DFT results

[LDA] CsAgO in I4/mmm, I-4m2 before relaxation: relative total energy (I4/mmm phase taken as zero) = 0.00 meV per atom
[HSE06] tausonite (strontium titanate), uniaxial [110] strain of -2%: theoretical energy gap = 3.29 eV [measured: unstrained SrTiO3 (Pm-3m): band gap 3.2 eV (298 K)]